Simulation summary

bixbyite In2O3 (Ia-3), Mg on In's site next to Zn on In's site, charge 0, on the In site with 6 O at 2.13 to 2.23 Å, atom: O with 1 O at 1.52 Å, 1 Mg at 2.05 Å and 2 In at 2.37 to 2.39 Å, 2.1 Å from the defect by r2SCAN ΔSCF (remark: such values missed their lab check) -> initial-state part of the O 1s shift (relative to the perfect crystal) 1.83 eV
SiO2/4H-SiC(1-100) stack, O atom (bonded to 2 Si at 1.63 to 1.65 Å with an angle of 123°; 3.4 Å from the defect's centre; 0.3 Å into the amorphous SiO2 from the interface) at interstitial H (charge 0; spin moment 1 μB; 0.1 Å into the 4H-SiC from the interface) in a stack by PBEsol ΔSCF on HSE06 geometries (remark: atoms' shifts narrowly missed their lab check; one small model of the interface) -> initial-state part of the O 1s shift (relative to the mean line inside the amorphous SiO2 without the defect) 0.03 eV, final-state (screening) part of the O 1s shift (relative to the mean line inside the amorphous SiO2 without the defect) -0.71 eV
Si(100)-(2×1):H,OH with one of each on every dimer and all OH along the same edge of the row, O atom (in a molecule with no bond to the surface; bonded to H and O; accepting an H bond from O, donating an H bond to O; one of 2 alike) of intact adsorbed H2O2, adsorbed at an areal density of 0.85/nm² by r2SCAN ΔSCF on r2SCAN+rVV10 geometries (remark: not checked against measurements; the surface is metastable, as it has a lower form; at best metastable, as a reacted form is lower) -> initial-state part of the O 1s shift (relative to O bonded to H and O in gaseous H2O2) -0.02 eV
GaN(10-10) (clean surface), O atom (in HO2; bonded to O, and to Ga of the surface) of reacted H2O2 (split into HO2 (on Ga) and H (on N)), adsorbed at an areal density of 1.01/nm² by r2SCAN ΔSCF on r2SCAN+rVV10 geometries (remark: not checked against measurements; other products may be lower) -> initial-state part of the O 1s shift (relative to O bonded to H and O in gaseous H2O2) -0.60 eV
low-cristobalite SiO2(101) covered with OCH3 at an areal density of 4.9 nm⁻², O atom (in HO2; bonded to H and O; donating an H bond to O) of reacted O2 (turned into HO2 (with H from the slab, on C)), adsorbed at an areal density of 0.61/nm² by r2SCAN ΔSCF on r2SCAN+rVV10 geometries (remark: its lab check passed, but had no case like this; other products may be lower) -> initial-state part of the O 1s shift (relative to the substrate's own line) 1.26 eV
HfO2(001) (monoclinic, clean surface), O atom (bonded to H and O, and to Hf of the surface) of intact adsorbed H2O2, adsorbed at an areal density of 0.95/nm² by r2SCAN ΔSCF on r2SCAN+rVV10 geometries (remark: its lab check passed, but had no case like this; the surface is metastable, as it has a lower form; at best metastable, as a reacted form is lower; a bond of the surface opens) -> initial-state part of the O 1s shift (relative to the substrate's own line) 3.75 eV
bare wurtzite ZnO(10-10), surface O atom (bonded to 2 Zn, and to Mo of the adsorbate; level with the adsorbate-free surface's top heavy atom) beside intact adsorbed MoF6, coverage 0.75 per nm² by r2SCAN ΔSCF on r2SCAN+rVV10 geometries (remark: its lab check passed, but had no case like this; at best metastable, as a reacted form is lower; a bond of the surface opens) -> initial-state part of the O 1s shift (relative to the substrate's own line) 1.38 eV
hydroxylated (0001) surface of α-Al2O3 with a bridging OH density of 15.3 nm⁻², O atom (in H2HfO2; bonded to H and Hf; one of 2 alike) of the adsorbed product of the step O-H* + O-Hf(OH)3* → (O)2Hf(OH)2* + H2O (earlier: HfCl4 binds at O-H and loses Cl as HCl, then H2O replaces the grafted group's Cl with OH, releasing HCl (three times)), adsorbed at an areal density of 0.73/nm² by r2SCAN ΔSCF on r2SCAN+rVV10 geometries (remark: not checked against measurements; the product may have lower forms) -> initial-state part of the O 1s shift (relative to O bonded to 2 H in gaseous H2O) -1.61 eV
bare hexagonal La2O3(0001), O atom (bonded to Ru, and to La of the surface; one of 3 alike) of intact adsorbed RuO4, coverage 0.83 per nm² by r2SCAN ΔSCF on r2SCAN+rVV10 geometries (remark: not checked against measurements) -> initial-state part of the O 1s shift (relative to O bonded to Ru in gaseous RuO4) -1.42 eV
SiO2 on Si(001), O atom (bonded to 2 Si at 1.63 to 1.64 Å with an angle of 149°; 1.6 Å from the defect's centre; 0.7 Å into the Si from the interface) at a Si dangling bond (backed by two Si and one O) (charge 0; spin moment 1 μB; 1.3 Å into the Si from the interface) in a stack by PBEsol ΔSCF on HSE06 geometries (remark: atoms' shifts narrowly missed their lab check; one small model of the interface) -> initial-state part of the O 1s shift (relative to the same atom without the defect) 0.09 eV, final-state (screening) part of the O 1s shift (relative to the same atom without the defect) -0.18 eV
Hf0.5Zr0.5O2 on Si(001) with an interfacial SiO2 layer, O atom (bonded to 2 Si at 1.64 to 1.67 Å with an angle of 141°; 3.4 Å from the defect's centre; 1.0 Å into the amorphous SiO2 from the Si/SiO2 interface at the channel's upper face) at a Si dangling bond (backed by three Si) (charge 0; spin moment 1 μB; 0.6 Å into the Si from the Si/SiO2 interface at the channel's upper face) in a stack by PBEsol ΔSCF on HSE06 geometries (remark: atoms' shifts narrowly missed their lab check; one small model of the interface) -> initial-state part of the O 1s shift (relative to the same atom without the defect) 0.00 eV, final-state (screening) part of the O 1s shift (relative to the same atom without the defect) -0.07 eV
In0.5Ga0.5As(110) (clean surface), O atom (bonded to Mo) of intact adsorbed MoO2Cl2, adsorbed at an areal density of 0.69/nm² by r2SCAN ΔSCF on r2SCAN+rVV10 geometries (remark: not checked against measurements; the alloy is an ordered stand-in) -> initial-state part of the O 1s shift (relative to O bonded to Mo in gaseous MoO2Cl2) -0.22 eV